Calculated properties

With r2SCAN, we obtain for magnesium-doped 4H-SiC (P6_3mc) containing 1.3×10²¹ cm⁻³ of substitutional Mg_C (2.78% of that sublattice) (periodic array of neutral dopants, site beside 4 Si (quasi-cubic), at the undoped r2SCAN lattice, site symmetry 1, no spin-orbit coupling) (remark: not checked against measurements; another form is close in energy, and other methods may prefer it) a calculated mean energy of the lowest impurity band in the gap above the valence band edge of 1.48 eV, a calculated EIB,bottom − EV for the lowest impurity band in the gap of 1.25 eV, a calculated top of the lowest impurity-derived gap band above Ev of 1.64 eV, an electron filling of the lowest impurity band in the bandgap of 100 %, a Mg character of the lowest in-gap impurity band of 5 % and a localization on the atoms neighbouring Mg of the lowest in-gap impurity band of 41 %.
Calculations on heavily doped InGaZnO₄ (R3m) in which 1.4×10²¹ phosphorus atoms per cm³ replace 11.1% of the zinc atoms (host crystal with unmixed Ga and Zn layers at its undoped r2SCAN lattice constants, regularly spaced neutral dopants on sites with mirror symmetry only, without spin-orbit effects) with LAK on r2SCAN geometries (remark: not checked against measurements; the host is distorted throughout the cell; another form is close in energy, and other methods may prefer it; the valence band edge is ill-defined) yield a calculated mean energy of the lowest impurity band in the gap above the valence band edge of 0.16 eV, a calculated EIB,bottom − EV for the lowest impurity band in the gap of 0.11 eV, a calculated top of the lowest impurity-derived gap band above Ev of 0.22 eV, an electron filling of the lowest impurity band in the bandgap of 100 %, a P character of the lowest in-gap impurity band of 0.0 % and a localization on the atoms neighbouring P of the lowest in-gap impurity band of 28 %.